HSE06 on r2SCAN geometries run on amorphous In-Ga-Zn oxide (In:Ga:Zn = 2:3:1), In atom (bonded to 6 O at 2.08 to 2.40 Å), defect-free, quenched sample 1 (remark: such values missed their lab check, which had only other elements; a learned potential made the glass) finished: nuclear quadrupole interaction constant C_Q(¹¹⁵In) = 347 MHz
LAK on r2SCAN geometries run on amorphous InGaZnO4 (cooled at 270 K/ps), In atom (bonded to 5 O; to 6 O without the defect; 3.82 Å from the defect) at an O vacancy (charge +2; the missing O was bonded to 2 In and 1 Ga; nearest metals Ga at 2.1 Å, In at 2.4 Å, In at 2.8 Å, Ga at 3.5 Å and In at 3.8 Å) (remark: such values missed their lab check, which had only other elements; a learned potential made the glass; includes a lasting rearrangement of the glass) finished: nuclear quadrupole interaction constant C_Q(¹¹⁵In) = 289 MHz
r2SCAN run on amorphous In-Ga mixed oxide with a molar In-to-Ga ratio of 2:1, In atom (bonded to 6 O; 3.25 Å from the defect) at an O vacancy (charge 0; the missing O was bonded to 1 In and 2 Ga; nearest metals Ga at 2.0 Å, In at 2.1 Å, Ga at 2.3 Å, In at 2.4 Å and In at 3.2 Å) (remark: such values missed their lab check, which had only other elements; a learned potential made the glass) finished: nuclear quadrupole interaction constant C_Q(¹¹⁵In) = 188 MHz, quadrupole asymmetry parameter η = 0.42
HSE06 on r2SCAN geometries run on amorphous In-Ga-Zn oxide (In:Ga:Zn = 3:2:1), In atom (bonded to 6 O at 2.11 to 2.32 Å), defect-free, quenched sample 2 (remark: such values missed their lab check, which had only other elements; a learned potential made the glass) finished: nuclear quadrupole interaction constant C_Q(¹¹⁵In) = 222 MHz
r2SCAN run on amorphous mixed oxide of indium, gallium and zinc in the atomic proportions 10:1:1, In atom (bonded to 5 O at 2.09 to 2.30 Å), defect-free, quenched sample 3 (remark: such values missed their lab check, which had only other elements; a learned potential made the glass; the sign means little, as η is near 1) finished: nuclear quadrupole interaction constant C_Q(¹¹⁵In) = -169 MHz, quadrupole asymmetry parameter η = 0.97
LAK on r2SCAN geometries run on amorphous In-Zn mixed oxide with a molar In-to-Zn ratio of 2:1, In atom (neighbours O at 2.12, 2.13, 2.19, 2.31 and 2.59 Å; H at 1.82 Å; nearest metal In at 3.19 Å; 1.82 Å from the defect) at an O vacancy holding two H (charge 0; as two H on metals; the missing O was bonded to 4 In; nearest metals In at 2.1 Å, In at 2.2 Å, In at 2.7 Å, In at 3.0 Å and In at 3.5 Å) (remark: such values missed their lab check, which had only other elements; a learned potential made the glass; the structure isn't a minimum in HSE06) finished: nuclear quadrupole interaction constant C_Q(¹¹⁵In) = 393 MHz, quadrupole asymmetry parameter η = 0.30
LAK on r2SCAN geometries run on amorphous In-Ga mixed oxide with a molar In-to-Ga ratio of 1:2, In atom (bonded to 6 O; 3.87 Å from the defect) at interstitial H (charge -1; as H on metal; nearest metals In at 1.8 Å, Ga at 1.9 Å, Ga at 3.2 Å, In at 3.3 Å and Ga at 3.7 Å) (remark: such values missed their lab check, which had only other elements; a learned potential made the glass; usually not the lowest form at this charge) finished: nuclear quadrupole interaction constant C_Q(¹¹⁵In) = 162 MHz
r2SCAN run on amorphous In-Ga mixed oxide with a molar In-to-Ga ratio of 3:1, In atom (bonded to 6 O; 2.99 Å from the defect) at an O vacancy holding two H (charge 0; as two H on metals; the missing O was bonded to 3 In; nearest metals In at 1.9 Å, In at 2.1 Å, In at 2.1 Å, In at 3.7 Å and In at 3.7 Å) (remark: such values missed their lab check, which had only other elements; a learned potential made the glass) finished: nuclear quadrupole interaction constant C_Q(¹¹⁵In) = 184 MHz, quadrupole asymmetry parameter η = 0.73
HSE06 on r2SCAN geometries run on amorphous mixed oxide of indium, gallium and zinc in the atomic proportions 3:1:2, In atom (bonded to 6 O at 2.14 to 2.42 Å), defect-free, quenched sample 4 (remark: such values missed their lab check, which had only other elements; a learned potential made the glass) finished: nuclear quadrupole interaction constant C_Q(¹¹⁵In) = 135 MHz
HSE06 on r2SCAN geometries run on amorphous mixed oxide of indium, gallium and zinc in the atomic proportions 2:1:1, In atom (bonded to 6 O; to 5 O without the defect; 3.85 Å from the defect) at interstitial H (charge -1; as H on metal; nearest metals Zn at 1.6 Å, In at 1.8 Å, In at 3.2 Å, In at 3.4 Å and Ga at 3.5 Å) (remark: such values missed their lab check, which had only other elements; a learned potential made the glass; usually not the lowest form at this charge; includes a lasting rearrangement of the glass) finished: nuclear quadrupole interaction constant C_Q(¹¹⁵In) = 179 MHz
r2SCAN run on amorphous In2O3, In atom (bonded to 5 O; 3.90 Å from the defect) at an O vacancy holding two H (charge +2; as one H on metal and a hydroxyl; the missing O was bonded to 4 In; nearest metals In at 2.0 Å, In at 2.3 Å, In at 2.4 Å, In at 3.0 Å and In at 3.7 Å) (remark: such values missed their lab check, which had only other elements; a learned potential made the glass; the sign means little, as η is near 1) finished: nuclear quadrupole interaction constant C_Q(¹¹⁵In) = -133 MHz, quadrupole asymmetry parameter η = 0.96
r2SCAN with semicore states run on amorphous In-Ga-Zn oxide (In:Ga:Zn = 2:2:1), In atom (bonded to 5 O at 2.06 to 2.24 Å), defect-free, quenched sample 2 (remark: such values missed their lab check, which had only other elements; a learned potential made the glass) finished: nuclear quadrupole interaction constant C_Q(¹¹⁵In) = 267 MHz
r2SCAN run on amorphous mixed oxide of indium, gallium and zinc in the atomic proportions 5:1:3, In atom (bonded to 5 O at 2.05 to 2.22 Å), defect-free, quenched sample 4 (remark: such values missed their lab check, which had only other elements; a learned potential made the glass) finished: nuclear quadrupole interaction constant C_Q(¹¹⁵In) = 174 MHz, quadrupole asymmetry parameter η = 0.88
r2SCAN run on amorphous In-Ga-Zn oxide (In:Ga:Zn = 1:3:2), In atom (bonded to 5 O; to 4 O without the defect; 2.66 Å from the defect) at interstitial H (charge -1; as a hydroxyl; nearest metals Zn at 2.6 Å, In at 2.6 Å, In at 2.7 Å, Ga at 3.0 Å and Ga at 3.1 Å) (remark: such values missed their lab check, which had only other elements; a learned potential made the glass; metals trap two of the electrons, and in HSE06 such forms are almost never as stable as charge +1) finished: nuclear quadrupole interaction constant C_Q(¹¹⁵In) = -295 MHz, quadrupole asymmetry parameter η = 0.18
LAK on r2SCAN geometries run on amorphous In-Ga mixed oxide with a molar In-to-Ga ratio of 1:1, In atom (bonded to 5 O; 3.15 Å from the defect) at interstitial H (charge -1; as a hydroxyl; nearest metals Ga at 2.6 Å, In at 2.6 Å, In at 2.6 Å, In at 2.7 Å and In at 3.2 Å) (remark: such values missed their lab check, which had only other elements; a learned potential made the glass; it may ionize in a larger cell; metals trap two of the electrons, and in HSE06 such forms are almost never as stable as charge +1) finished: nuclear quadrupole interaction constant C_Q(¹¹⁵In) = 315 MHz
LAK on r2SCAN geometries run on amorphous mixed oxide of indium, gallium and zinc in the atomic proportions 1:1:2, In atom (bonded to 5 O; 2.72 Å from the defect) at interstitial H (charge +1; as a hydroxyl; nearest metals Zn at 2.3 Å, In at 2.5 Å, Zn at 2.6 Å, In at 2.7 Å and Zn at 3.2 Å) (remark: such values missed their lab check, which had only other elements; a learned potential made the glass) finished: nuclear quadrupole interaction constant C_Q(¹¹⁵In) = 194 MHz
HSE06 on r2SCAN geometries run on amorphous mixed oxide of indium, gallium and zinc in the atomic proportions 1:2:1, In atom (bonded to 5 O and 1 H; to 5 O without the defect; 1.84 Å from the defect) at an O vacancy holding one H (charge +1; as H on metal; the missing O was bonded to 1 In and 2 Ga; nearest metals Ga at 1.8 Å, In at 1.9 Å, Ga at 2.2 Å, Ga at 3.6 Å and Ga at 3.7 Å) (remark: such values missed their lab check, which had only other elements; a learned potential made the glass; includes a lasting rearrangement of the glass) finished: nuclear quadrupole interaction constant C_Q(¹¹⁵In) = -214 MHz
HSE06 on r2SCAN geometries run on amorphous mixed oxide of indium, gallium and zinc in the atomic proportions 1:3:6, In atom (bonded to 5 O; 2.67 Å from the defect) at an O vacancy holding two H (charge +2; as one H on metal and a hydroxyl; the missing O was bonded to 1 Ga and 3 Zn; nearest metals Ga at 1.8 Å, Zn at 2.1 Å, Zn at 2.3 Å, Zn at 2.8 Å and Zn at 3.3 Å) (remark: such values missed their lab check, which had only other elements; a learned potential made the glass; the structure isn't a minimum in HSE06) finished: nuclear quadrupole interaction constant C_Q(¹¹⁵In) = 191 MHz
LAK on r2SCAN geometries run on amorphous In-Zn mixed oxide with a molar In-to-Zn ratio of 1:1, In atom (bonded to 6 O; 2.30 Å from the defect) at an O vacancy holding one H (charge +1; as H on metal; the missing O was bonded to 3 In and 1 Zn; nearest metals In at 2.0 Å, In at 2.3 Å, In at 2.5 Å, Zn at 2.6 Å and Zn at 2.6 Å) (remark: such values missed their lab check, which had only other elements; a learned potential made the glass; the sign means little, as η is near 1) finished: nuclear quadrupole interaction constant C_Q(¹¹⁵In) = 151 MHz
HSE06 on r2SCAN geometries run on amorphous In-Zn oxide (In:Zn = 1:2), In atom (bonded to 6 O at 2.12 to 2.33 Å), defect-free, quenched sample 2 (remark: such values missed their lab check, which had only other elements; a learned potential made the glass) finished: nuclear quadrupole interaction constant C_Q(¹¹⁵In) = -166 MHz
HSE06 on r2SCAN geometries run on amorphous In-Ga-Zn oxide (In:Ga:Zn = 4:2:3), In atom (bonded to 5 O; 3.19 Å from the defect) at an O vacancy holding one H (charge +1; as H on metal; the missing O was bonded to 2 In and 1 Ga; nearest metals Ga at 1.7 Å, In at 2.2 Å, In at 2.3 Å, Zn at 2.7 Å and Zn at 3.5 Å) (remark: such values missed their lab check, which had only other elements; a learned potential made the glass) finished: nuclear quadrupole interaction constant C_Q(¹¹⁵In) = 222 MHz
LAK on r2SCAN geometries run on amorphous In-Ga oxide (In:Ga = 1:5), In atom (bonded to 5 O; 3.57 Å from the defect) at an O vacancy holding one H (charge +1; as H on metal; the missing O was bonded to 1 In and 3 Ga; nearest metals Ga at 2.0 Å, In at 2.3 Å, Ga at 2.4 Å, Ga at 2.9 Å and In at 3.6 Å) (remark: such values missed their lab check, which had only other elements; a learned potential made the glass) finished: nuclear quadrupole interaction constant C_Q(¹¹⁵In) = -147 MHz